DFT results

* Be(HCO3)2 in P4122: HSE06 computed lowest direct bandgap 8.11 eV
* TlIn7P8S32 in I-4: DD-r²SCANH with spin-orbit coupling computed band gap 3.25 eV
* ordered AlSb0.5As0.5 in C2, monoclinic: r²SCAN+rVV10 incompressibility 66 GPa
* Rb2Cu2TeS in P21/m, (101) surface: r2SCAN surface formation energy 0.19 J/m²
* Ca6SnO8 in Fm-3m, cubic: r2SCAN atomic volume 14.4 A^3/atom
* PbPrO in P4/nmm, tetragonal: r2SCAN contribution of {001} to the surface area of the equilibrium crystal shape (ECS) 1 %
* BaLa4Al3Si7 in P-6m2: PBEsol atomic volume 22.5 A^3/atom
* CaAl2Te4 in I422: r2SCAN E_f -0.91 eV/atom
* Sr6Mn2TiGe3O18 in Cmmm, orthorhombic: r2SCAN maximum local magnetic moment 2.41 μB, spontaneous magnetization 0.00 T, energy gain of the FM state over the most stable alternative spin configuration -44 meV per magnetic atom
* Pt8AlGe7 in Pm, monoclinic: OFR2 atomic volume 16.1 A^3/atom
* KBiO3 in P-31c, trigonal: r2SCAN density 5.72 g cm⁻³, decomposition energy (negative if stable) 6 meV atom⁻¹, cohesive energy (E_coh) 3.61 eV/atom
* BaLa2Ni6B6C3 in I4/mmm, tetragonal: r2SCAN atomic volume 11.9 A^3/atom
* Mg3Pt5Be in P-62m, hexagonal: a learned potential, on a structure that the potential relaxed and DFT didn't V_MLIP (MLIP-relaxed geometry, not DFT-relaxed) 14.46 A^3/atom, ΔEf with both energy and relaxation from an ML potential instead of DFT -0.703 eV/atom, ML-potential decomposition energy (negative if stable, structure relaxed by the potential and not by DFT) 52 meV atom⁻¹
* MgNi4O8 in R-3m, rhombohedral: r²SCAN+U+rVV10 atomic volume 10.2 A^3/atom
* AgMo7Te3Se11 in R3, rhombohedral: r²SCAN+rVV10 incompressibility 39 GPa
* 1T-HfS2 in P-3m1, trigonal: r²SCAN+D4 density 5.89 g cm⁻³, decomposition energy (negative if stable) -90 meV atom⁻¹ [measured: density 6.03 g/cm³]